| crystal | system | method | remark | result |
|---|---|---|---|---|
| the aqueous cleavage of the In-As bond of In(OH)2(H2O)-AsH2 (a cluster model of InAs) by OH⁻ | no further explicit waters, etchant at 1 mol/L, hydrolysis | ωB97M-V/SMD//B3LYP-D4 | this method missed its lab check; includes the metal's uptake of water; the metal may hold too few waters; with so few waters the separated reactants lie too high, so the etchant seems too reactive | electronic energy of the reactant complex relative to the isolated reactants -113.7 kJ/mol; In–O-forming, In–As-breaking TS1 electronic energy relative to separated reactants -2.9 kJ/mol; electronic energy of the intermediate relative to the separated reactants (with the bond broken and no new group other than water on the metal) 0.9 kJ/mol; electronic energy ΔE of the second TS (transfer of H) measured from the separated reactants 13.3 kJ/mol; relative electronic energy of the product complex (separated reactants set to zero) -53.0 kJ/mol |
| aqueous cleavage of the Si-N bond of SiCl(OH)2-NHSiH3 (a cluster model of nitride with leftover Cl) by H3PO4 with H3O⁺ | 1 M pre-complexed etchant, +3 explicit H2O, associative route | ωB97M-V/SMD//B3LYP-D4 | this method missed its lab check | electronic energy of the reactant complex relative to the isolated reactants -52.2 kJ/mol; electronic energy of TS1 (Si–O bond formation) relative to the isolated reactants -50.7 kJ/mol; E_el(adduct intermediate) − E_el(separated reactants) -82.6 kJ/mol; electronic energy ΔE of the second TS (rupture of the Si–N bond) measured from the separated reactants -53.1 kJ/mol; relative electronic energy of the product complex (separated reactants set to zero) -115.7 kJ/mol |
| the aqueous cleavage of the Si-Si bond of SiH(SiH3)2-SiH3 (a cluster model of silicon) by HF | 2 further explicit waters, etchant at 1 mol/L, direct path with no adduct | ωB97M-V/SMD//B3LYP-D4 | this method missed its lab check | electronic energy of the reactant complex relative to the isolated reactants -18.2 kJ/mol; electronic energy of the transition state relative to the separated reactants (Si-F forms, Si-Si breaks and 3 H transfers) 82.3 kJ/mol; relative electronic energy of the product complex (separated reactants set to zero) -87.1 kJ/mol |
| Si–Ge bond oxidation reaction between SiH(OH)2-GeH3 (cluster representation of SiGe) and the aqueous H2O2/NH3 system | 3 extra explicit H2O, preassociated etchant at 1 mol/L, multistep oxidation | ωB97M-V/SMD//B3LYP-D4 | this method missed its lab check | electronic energy of the reactant complex relative to the isolated reactants -46.6 kJ/mol; electronic energy of the first transition state (Si–O bond formation with hydrogen transfer) with respect to the isolated reactants -13.2 kJ/mol; E_el(adduct intermediate) − E_el(separated reactants) -48.5 kJ/mol; electronic energy of the second transition state relative to the separated reactants (Ge-O forms, Si-Ge breaks, O-O breaks and 2 H transfers) -18.0 kJ/mol; relative electronic energy of the product complex (separated reactants set to zero) -518.1 kJ/mol |
| the aqueous cleavage of the Sn-N bond of SnF3-NHSn(OH)3 (a cluster model of the oxidised surface of a nitride of Sn) by F⁻ | 3 further explicit waters, etchant at 1 mol/L, a path on which the metal first binds the new group | ωB97M-V/SMD//B3LYP-D4 | this method missed its lab check; includes the metal's uptake of water; the metal may hold too few waters; forms with a further bridge, which can be much lower, were left out | electronic energy of the reactant complex relative to the isolated reactants -262.8 kJ/mol; electronic energy of TS1 (Sn–F bond formation) relative to the isolated reactants -229.4 kJ/mol; relative electronic energy of the intermediate with the bond uncleaved and a new ligand other than water at the metal center (separated reactants = 0) -307.2 kJ/mol; electronic energy of the second transition state relative to the separated reactants (Sn-O forms and Sn-N breaks) -197.1 kJ/mol; relative electronic energy of the product complex (separated reactants set to zero) -304.6 kJ/mol |
| aqueous SiF3-N(CH3)SiH3 + F⁻ reaction (Si–N cleavage, SiCN cluster model) | microsolvated by 3 extra waters, 1 mol/L etchant, associative route | ωB97M-V/SMD//B3LYP-D4 | this method missed its lab check | electronic energy of the reactant complex relative to the isolated reactants -25.9 kJ/mol; electronic energy of adduct IM1 with respect to the separated reactants -97.0 kJ/mol; electronic energy of the second transition state (formation of the Si–O bond) with respect to the isolated reactants -69.6 kJ/mol; E_elec rel. to isolated reactants (2nd intermediate, adduct) -79.8 kJ/mol; TS3 electronic energy relative to the sum of the isolated reactant energies (2-fold H transfer) -61.4 kJ/mol; electronic energy of INT3 (adduct) relative to the separated reactants -148.7 kJ/mol |
| aqueous oxidation of the Si-H bond of SiH2(NH2)-H (a cluster model of hydrogen-rich nitride or polysilazane) by peracetic acid | explicit solvation by 3 extra waters, 1 molar etchant, oxidation in more than one elementary step | ωB97M-V/SMD//B3LYP-D4 | this method missed its lab check | electronic energy of the reactant complex relative to the isolated reactants -29.5 kJ/mol; E_el(adduct intermediate) − E_el(separated reactants) -78.1 kJ/mol; electronic energy of the second transition state relative to the separated reactants, H-O forms, Si-H breaks and O-O breaks -12.7 kJ/mol; relative electronic energy of the product complex (separated reactants set to zero) -533.6 kJ/mol |
| aqueous cleavage of the Si-O bond of Si(CH3)(OH)2-OSiH3 (a cluster model of a low-k organosilicate) by H2O2 (keeping its O-O bond) | microsolvated by 3 extra waters, 1 mol/L etchant, associative route | ωB97M-V/SMD//B3LYP-D4 | this method missed its lab check | electronic energy of the reactant complex relative to the isolated reactants -43.6 kJ/mol; electronic energy of the first transition state (Si–O bond formation with 2 hydrogen transfers) with respect to the isolated reactants 32.6 kJ/mol; electronic energy of adduct IM1 with respect to the separated reactants 32.7 kJ/mol; electronic energy ΔE of the second TS (transfer of H) measured from the separated reactants 37.8 kJ/mol; E_elec rel. to isolated reactants (2nd intermediate, adduct) 24.0 kJ/mol; ΔE(TS3, Si–O cleavage) relative to isolated reactants 26.6 kJ/mol |
| the aqueous cleavage of the Zr-O bond of Zr(OH)3-OZr(OH)3 (a cluster model of ZrO2) by water | 4 further explicit waters, in pure water, hydrolysis | ωB97M-V/SMD//B3LYP-D4 | this method missed its lab check; includes the metal's uptake of water; the metal may hold too few waters; forms with a further bridge, which can be much lower, were left out | electronic energy of the reactant complex relative to the isolated reactants -163.0 kJ/mol; TS electronic energy relative to free reactants (Zr-O bond breaking) -108.1 kJ/mol; relative electronic energy of the product complex (separated reactants set to zero) -132.4 kJ/mol |